tetragonal Pb₄SnSe₂Te₃ (I4mm) by DFT-r2SCAN -> mean electron effective mass 1.43 m_e
double perovskite Sr₂AlTaO₆ (Fm3̄m), under biaxial strain of +1.5% in the (110) plane, other dimensions fixed by vdW-DF3-opt2 -> mean electron effective mass 0.86 m_e
RbCuCaS2 (Cmme) by TM -> mean electron effective mass 0.76 m_e
tetragonal GaBN₂ (P4̄m2), ε_[110] = -1%, uniaxial by DFT-r2SCAN (remark: doubtful: the result may have an error that comes from the set-up or the analysis) -> mean electron effective mass 0.46 m_e
Rb2SnBr2I2 (I4/mmm) by AM05 -> mean electron effective mass 0.18 m_e
monoclinic C₆Cl₂N₂S₄ (P2₁/c) by rVV10 -> mean electron effective mass 1.41 m_e
monoclinic C₂H₃N (P2₁/c) by r2SCAN+D3(BJ) -> mean electron effective mass 2.07 m_e
rhombohedral Y₂MnZrS₆ (R3) by DFT-r2SCAN -> mean electron effective mass 1.50 m_e